anatase TiO2 supercell of 8 formula units with 1 Ga and 1 Sb substituting for Ti, most stable of the configurations tested, unstressed P-42m structure, axes as in ideal anatase with a ≤ b, single-domain constant-strain values at 0 K by DFT-LDA (remark: the same calculation in r2SCAN+rVV10 missed its lab check) -> permittivity between fields of ±1 MV/cm (along b) 36.8, polarization induced by 1 MV/cm (along b) 3.17 μC/cm², energy density stored at 1 MV/cm (along b) 1.58 J/cm³